Formula  Symmetry  System  Method  Remark  Result
α-Al2O3  R-3c  Ir on Al's site, charge +3, spin 3/2, about C3 symmetry, nucleus: O with 3 Al at 1.92 to 2.15 Å and 1 Ir at 1.94 Å, 1.94 Å from the atom with the most spin, mean of 3 alike  r²SCAN on HSE06 geometries  -  ¹⁷O NQCC -4.32 MHz; Voronoi spin population of the atom 0.108 electrons
monoclinic hafnium oxide  #14  Sc_Hf–Lu_Hf center, charge -1, spin 1/2, about C1 symmetry, nucleus: O with 3 Hf at 2.04 to 2.19 Å, 2.71 Å from the atom with the most spin  HSE06  this charge is never the stable one; the sign means little, as η is near 1  ¹⁷O NQCC -1.53 MHz; quadrupolar asymmetry parameter η_Q 0.96